- tetragonal Mo₅CuAl₂ [P-4m2], neutral antisite Mo on the Cu sublattice (Mo_Cu), 32-site supercell: HSEsol density of states within about 0.4 eV of the Fermi level 0.439 states/eV per atom
- tetragonal MgLaZn₂In [I-4m2], neutral antisite La on the In sublattice (La_In), 25-site supercell: HSE06 density of states within about 0.4 eV of the Fermi level 0.409 states/eV per atom
- delafossite PdCoO₂, Cu incorporated on the Pd sublattice (Cu_Pd), 1-in-7 replacement: HSE06 (remark: doubtful: the average over energy may be far from the value at the Fermi level itself, and can even change the other way) density of states within about 0.4 eV of the Fermi level 0.066 states/eV per atom
- AgAl7 [R-3m], neutral Al vacancy (site 2 of 4), 32-atom cell: LDA density of states within about 0.4 eV of the Fermi level 0.378 states/eV per atom
- orthorhombic Y₄Au₃Al [Pmm2], Cd incorporated on the Au sublattice (Cd_Au) (site 1 of 3), 1-in-12 replacement: OFR2 density of states within about 0.4 eV of the Fermi level 0.832 states/eV per atom
- hexagonal Nb₃S₄ [P6₃/m], N incorporated on the S sublattice (N_S) (6-fold site), 1-in-16 replacement: HSE06 density of states within about 0.4 eV of the Fermi level 0.317 states/eV per atom
- rhombohedral Sn₄SbP₂ [R-3m], Bi incorporated on the Sn sublattice (Bi_Sn) (6-fold site), 1-in-16 replacement: PBEsol density of states within about 0.4 eV of the Fermi level 0.355 states/eV per atom
- TiV2 [Fd-3m], neutral Ti vacancy, 24-atom cell: WC density of states within about 0.4 eV of the Fermi level 1.522 states/eV per atom